{"compound": "TaNbMoP3", "space_group": "Cm", "system": "(010) surface, 4.9 Å film", "method": "r2SCAN", "vacuum work function [eV]": 4.36}
{"compound": "cubic ScZrRuIr", "space_group": "F-43m, No. 216", "system": "(110) surface, 9.1 Å film", "method": "PBEsol", "γ_surf [J m-2]": 2.22}
{"compound": "orthorhombic GdCuO3", "space_group": "Pnma, No. 62", "system": "(100) surface, 12.5 Å film", "method": "r2SCAN", "largest atomic spin magnetic moment [μB]": 6.932}
{"compound": "tetragonal CaNbIr2Al", "space_group": "I-4m2, No. 119", "system": "(100) surface, 8.3 Å film", "method": "PBEsol+DMFT", "calculated energy band gap [eV]": 0.00}
{"compound": "monoclinic Ta4MoVC6", "space_group": "C2/m, No. 12", "method": "SG4", "D(E) averaged from about 0.4 eV below to about 0.4 eV above EF [states/eV per atom]": 0.431}
{"compound": "SrAu2AgZn2", "space_group": "P-3m1", "system": "(11-20) surface, 6.7 Å film", "method": "r2SCAN", "γ_surf [J m-2]": 0.88}
{"compound": "orthorhombic Ti5Nb", "space_group": "Amm2, No. 38", "system": "(010) surface, 6.5 Å film", "method": "HSE06", "calculated energy band gap [eV]": 0.00}
{"compound": "VRu2Si", "space_group": "P42/mmc", "method": "HLE17", "magnetic moment [Bohr magnetons per atom]": 0.33}
{"compound": "cubic Mn2CoAl", "space_group": "F-43m, No. 216", "method": "BEEF-vdW", "remark": "doubtful: the moment doesn't fit the electron count, so bands are partly filled on this k-mesh", "largest atomic spin magnetic moment [μB]": 3.179}
{"compound": "tetragonal MgRh4Zn2Ge", "space_group": "P4/mmm, No. 123", "system": "neutral zinc antisite on the rhodium site, 32-atom cell", "method": "HSE06", "D(E) averaged from about 0.4 eV below to about 0.4 eV above EF [states/eV per atom]": 0.161}
{"compound": "SrAuBi2", "system": "thin (100)-oriented layer, about 7 Å thick (on the ordered crystal's own axes), with Eu for the outermost Sr", "method": "r2SCAN", "vacuum work function [eV]": 3.79}
{"compound": "ZrGe", "space_group": "Cmcm", "system": "(010) surface, 20.1 Å film", "method": "HSE06", "vacuum work function [eV]": 3.36}